Simulation summary

Q: What does HSE12s give for anosovite-type tantalum(V) nitride (ε = +3% along [001], all other strain components zero)?
A: The calculated energy gap is 2.20 eV.

Task: estimate the DFT (r2SCAN) result for NbCo4Al3 [P4/mmm, #123].
Answer: enthalpy of formation -0.42 eV/atom

Q: What does WC give for BaTeBr6 [C2/m, #12] (remark: without LO-TO splitting)?
A: The highest-frequency Γ mode without LO–TO splitting is 199 cm-1.

Task: estimate the HSE06+D3(BJ) result for C16H22Br6F2P2Sn [P-1, #2].
Answer: calculated energy gap 2.57 eV